Calculated properties

Calculations on Rb2AgAuH6 (space group I4/mmm) with DFT (PBEsol) yield a lowest q = 0 optical phonon frequency ν_opt (minus sign if imaginary) of 52.90 cm^-1.
With DFT (PBEsol), we obtain for V3SiO (space group Cmcm) a lowest q = 0 optical phonon frequency ν_opt (minus sign if imaginary) of 156.2 cm^-1.
Calculations on C9H11NO3 (space group P1) (at p = 2 GPa) with rVV10 yield a lowest q = 0 optical phonon frequency ν_opt (minus sign if imaginary) of 91.12 cm^-1.
Calculations on intermetallic CoRuAl (space group P3m1) with DFT (PBEsol) yield a lowest q = 0 optical phonon frequency ν_opt (minus sign if imaginary) of 75.54 cm^-1.
With PET-OMat-S (machine-learned potential), we obtain for ZrGeO4 (space group P-4m2) a lowest q = 0 optical phonon frequency ν_opt (minus sign if imaginary) of -36.65 cm^-1.
Calculations on Al2PtRu2IrMn2 (space group P-4m2) with SevenNet-0 (machine-learned potential) yield a lowest q = 0 optical phonon frequency ν_opt (minus sign if imaginary) of 51.27 cm^-1.
Calculations on intermetallic MnFeCo20Pd2 (space group Amm2) with SevenNet-0 (machine-learned potential) yield a lowest q = 0 optical phonon frequency ν_opt (minus sign if imaginary) of -50.44 cm^-1.
With PET-MAD-S 1.6 (machine-learned potential), we obtain for TiCs2ClBr5 (space group I4mm) a lowest q = 0 optical phonon frequency ν_opt (minus sign if imaginary) of 33.08 cm^-1.
Calculations on intermetallic Ru6CoRh (space group Pm-3) with SevenNet-l3i5 (machine-learned potential) yield a lowest q = 0 optical phonon frequency ν_opt (minus sign if imaginary) of -63.24 cm^-1.
Calculations on the barium bismuth oxide Ba5Bi2O2 (space group P4/mmm) with SevenNet-0 (machine-learned potential) yield a lowest q = 0 optical phonon frequency ν_opt (minus sign if imaginary) of 30.29 cm^-1.
Calculations on intermetallic RhCoCdAl (space group F-43m) with DFT (r2SCAN) (remark: doubtful: the cells may be in different spin or electronic states, so their differences needn't come from the stated change) yield a lowest q = 0 optical phonon frequency ν_opt (minus sign if imaginary) of 190.1 cm^-1.
With rVV10, we obtain for intermetallic V5CrFe4 (space group P4/mmm) a lowest q = 0 optical phonon frequency ν_opt (minus sign if imaginary) of 71.99 cm^-1.
Calculations on 2H-CdI2 (space group P-3m1) with r2SCAN+rVV10 yield a lowest q = 0 optical phonon frequency ν_opt (minus sign if imaginary) of 57.61 cm^-1.
With SevenNet-l3i5 (machine-learned potential), we obtain for In2SiO (space group I-42d) a lowest q = 0 optical phonon frequency ν_opt (minus sign if imaginary) of 66.73 cm^-1.
With MACE-MPA-0 (machine-learned potential), we obtain for the lithium tantalum oxide Li2TaO3 (space group Immm) a lowest q = 0 optical phonon frequency ν_opt (minus sign if imaginary) of 164.6 cm^-1.
Calculations on intermetallic Rh4NiCu5 (space group P3m1) with MACE-MPA-0 (machine-learned potential) yield a lowest q = 0 optical phonon frequency ν_opt (minus sign if imaginary) of 34.33 cm^-1.
Calculations on Ag2SnSTe2 (space group P3m1) with DFT (PBEsol) yield a lowest q = 0 optical phonon frequency ν_opt (minus sign if imaginary) of 26.78 cm^-1.
Calculations on intermetallic Zr5IrIn4 (space group P4/mmm) with PET-OMat-S (machine-learned potential) yield a lowest q = 0 optical phonon frequency ν_opt (minus sign if imaginary) of 40.75 cm^-1.
With DFT (PBEsol), we obtain for intermetallic LaAuGa (space group P6_3/mmc) a lowest q = 0 optical phonon frequency ν_opt (minus sign if imaginary) of 56.89 cm^-1.
With rVV10, we obtain for ScBi2Te4 (space group R-3m) a lowest q = 0 optical phonon frequency ν_opt (minus sign if imaginary) of 21.80 cm^-1.
Calculations on ordered MnIr2Ga0.5Al0.5 (space group P4/mmm) with DFT (PBEsol) yield a lowest q = 0 optical phonon frequency ν_opt (minus sign if imaginary) of 83.83 cm^-1.
With DFT (r2SCAN), we obtain for the potassium uranium fluoride KUF6 (space group R-3) (remark: doubtful) a lowest q = 0 optical phonon frequency ν_opt (minus sign if imaginary) of 88.91 cm^-1.
With PET-OMat-S (machine-learned potential), we obtain for intermetallic MoPt5Cu4 (space group P4/mmm) a lowest q = 0 optical phonon frequency ν_opt (minus sign if imaginary) of 39.76 cm^-1.
Calculations on B2 HfRu (space group Pm-3m) (-1.5% uniaxial strain along [111]) with DFT (r2SCAN) yield a lowest q = 0 optical phonon frequency ν_opt (minus sign if imaginary) of 169.4 cm^-1.